| crystal | symmetry | method | remark | result |
|---|---|---|---|---|
| LaAuZn2 | Amm2 | DFT-r2SCAN | - | Drude plasma energy ħΩ_p 3.60 eV; RMS Fermi velocity 4.43 ×10⁵ m/s; figure of merit ρ$_{0λ}$ 18.2 ×10⁻¹⁶ Ω m²; plasma frequency along the direction where it is lowest 3.28 eV; max. plasma freq. 3.79 eV; ρλ product along the best axis 16.7 ×10⁻¹⁶ Ω m² |
| Y2NiPt3Al4 | P-4m2 | DFT-r2SCAN | - | d$_{NN}$(Ni–Al) 2.44 Å; d$_{NN}$(Pt–Al) 2.44 Å; d$_{NN}$(Y–Pt) 3.16 Å |
| Al$_5$Ga$_3$ | #65 | DFT-r2SCAN | - | Drude plasma energy ħΩ_p 11.51 eV; RMS Fermi velocity 15.0 ×10⁵ m/s; figure of merit ρ$_{0λ}$ 5.80 ×10⁻¹⁶ Ω m²; plasma frequency along the direction where it is lowest 11.43 eV; max. plasma freq. 11.64 eV; ρλ product along the best axis 5.72 ×10⁻¹⁶ Ω m² |
| Ag$_2$TlNaCl$_6$ | #146 | r2SCAN+rVV10 shifted to the HSE06 gap | - | long-wavelength refractive index 1.97; electronic part of the relative permittivity (ε$_{el}$) 3.90; real refractive index (589 nm) 2.11; optical birefringence (λ → ∞) 0.030; birefringence value (Δn) at λ = 589 nm 0.054; direct absorption edge (α = 1 μm⁻¹) 2.41 eV |
| C$_9$H$_{15}$GdO$_{12}$ | #9 | r2SCAN+rVV10 | - | VBM offset between the two spin channels 0.00 eV; width of the fully spin-polarized energy window above the CBM 0.00 eV |
| ScY | #8 | DFT-r2SCAN | - | Drude plasma energy ħΩ_p 1.77 eV; RMS Fermi velocity 2.13 ×10⁵ m/s; figure of merit ρ$_{0λ}$ 34.7 ×10⁻¹⁶ Ω m²; plasma frequency along the direction where it is lowest 1.12 eV; max. plasma freq. 2.44 eV; ρλ product along the best axis 18.7 ×10⁻¹⁶ Ω m² |
| HgTl$_2$F$_4$ | #65 | DFT-r2SCAN | - | m$_h$* (∥ c) 0.43 m₀; hole effective mass along the b axis 0.82 m₀; hole effective mass along a 1.6 m₀ |
| Ba2RhOF6 | Cc | DFT-r2SCAN | - | m$_h$* (∥ c) 0.35 m₀; hole effective mass along the b axis 39 m₀; effective hole mass m$_h$ along the reciprocal axis a* 40 m₀ |
| AuCu$_5$Ge | #65 | DFT-r2SCAN | - | real part of the dielectric constant at a wavelength of 633 nm -12; imaginary part of the dielectric function at 633 nm 14 |
| MgSr$_2$Se$_3$ | #62 | r2SCAN+rVV10 | - | average QTAIM charge of Sr 1.52 e; average QTAIM charge of Mg 1.64 e; average QTAIM charge of Se -1.56 e |
| Sn$_4$Pd$_2$EuNa | #38 | DFT-r2SCAN | - | Eu 5d partial density of states at the Fermi level per eV per Eu atom 0.46; Eu 4f partial density of states at the Fermi level per eV per Eu atom 0.62; Pd 4d partial density of states at the Fermi level per eV per Pd atom 0.19; Sn 5s partial density of states at the Fermi level per eV per Sn atom 0.083; Sn 5p partial density of states at the Fermi level per eV per Sn atom 0.36 |
| V$_2$SbP$_3$O$_{12}$ | #15 | r2SCAN+U | - | electron DOS effective mass 7.7 m₀; electron effective density of states (Nc) at 300 K 5.3e+20 per cm³; energy offset of the next same-spin conduction band 0.00 eV; effective mass (holes) 8.6 m₀; DOS effective mass m*$_{DOS}$ (holes) 6.3 m₀; N$_v$ at 300 K 4e+20 per cm³ |
| Eu3Rh4Al12 | P63/mmc | DFT-r2SCAN | - | d$_{NN}$(Rh–Al) 2.40 Å; d$_{NN}$(Eu–Al) 2.96 Å |
| Au$_3$Ni$_2$La | #191 | DFT-r2SCAN | - | V/N 18 Å³/atom |
| Ra2VBr6 | P21/c | r2SCAN+U+rVV10 | - | average volume of radium atoms by Bader partitioning 31.1 Å^3; average volume of vanadium atoms by Bader partitioning 12.2 Å^3; average volume of bromine atoms by Bader partitioning 37.0 Å^3 |
| (C$_4$H$_{10}$O$_2$N)Cl·H$_2$O | #1 | DFT-HSE06 | - | theoretical smallest valence-to-conduction band separation at the same k-point 6.63 eV; theoretical band gap including spin-orbit coupling 6.60 eV |
| AgCaSrTe$_3$ | #63 | r2SCAN+rVV10 | - | perceptual lightness L* 43; CIELAB red-green coordinate a* -3; b* -16; CIELAB chroma C* 16 |
| Dy3CuSiSe7 | P63 | DFT-HSE06 | 4f levels left out | theoretical smallest valence-to-conduction band separation at the same k-point 2.67 eV |
| NpTlK$_2$F$_8$ | #119 | DFT-r2SCAN | - | magnetic moment on the neptunium atom 1.83 μB |
| B8P4Br6 | P-1 | DFT-HSE06 | - | theoretical smallest valence-to-conduction band separation at the same k-point 4.33 eV; theoretical band gap including spin-orbit coupling 4.17 eV |
| CrAg$_2$KCl$_6$ | #146 | r2SCAN+U+rVV10 | - | saturation magnetic polarisation J$_s$ 0.14 T |
| AlZnV$_6$ | #38 | DFT-r2SCAN | - | modulus of rigidity 64.7 GPa; modulus of elasticity in tension 167 GPa; transverse contraction ratio 0.30; theoretical density 5.91 g/cm³; bulk modulus B 136 GPa; elastic anisotropy index Aᵁ 1.0 |
| IrRhMn$_2$ | #139 | DFT-r2SCAN | - | V$_{zz}$ at the Mn nucleus -1.05 ×10²¹ V/m²; quadrupole asymmetry parameter for manganese 0.00; absolute value of eQV_zz/h at the manganese nucleus 8.40 MHz; highest zero-field quadrupole resonance frequency of the Mn nuclei 2.52 MHz; V$_{zz}$ at the Rh nucleus 4.70 ×10²¹ V/m²; quadrupole asymmetry parameter for rhodium 0.00 |
| Ga$_4$InTi$_5$ | #123 | DFT-r2SCAN | - | d$_{NN}$(Ti–Ga) 2.76 Å; nearest-neighbour In–In distance 2.84 Å |
| Sn$_8$IrLa$_2$ | #123 | DFT-r2SCAN | - | Drude plasma energy ħΩ_p 3.29 eV; RMS Fermi velocity 5.52 ×10⁵ m/s; figure of merit ρ$_{0λ}$ 27.3 ×10⁻¹⁶ Ω m²; plasma frequency along the direction where it is lowest 2.55 eV; max. plasma freq. 3.60 eV; ρλ product along the best axis 23.9 ×10⁻¹⁶ Ω m² |
| trigonal AgRhTeO6 | P-31c | DFT-r2SCAN | - | incompressibility 93 GPa |
| GaRu$_2$Sb | #225 | DFT-r2SCAN | - | theoretical band gap including spin-orbit coupling 0.00 eV |
| AuAg$_2$PtBa$_8$ | #10 | DFT-r2SCAN | - | V$_{zz}$ at the Ag nucleus -1.85 ×10²¹ V/m²; quadrupole asymmetry parameter for silver 0.73 |
| AgLi$_2$P$_4$O$_{12}$ | #2 | DFT-r2SCAN | - | d$_{NN}$(P–O) 1.47 Å; d$_{NN}$(Li–O) 1.94 Å; d$_{NN}$(Ag–O) 2.11 Å |
| ZnKPS$_4$ | #11 | r2SCAN+rVV10 | - | E$_{form}$ -0.8 eV per atom |
| Zr3TiBi2 | Immm | DFT-r2SCAN | - | absolute value of eQV_zz/h at the bismuth nucleus 5.31 MHz; highest zero-field quadrupole resonance frequency of the Bi nuclei 0.854 MHz |
| ZnCuNi$_2$ | #139 | DFT-r2SCAN | - | density of electronic states at ε$_F$ 0.54 per eV per atom |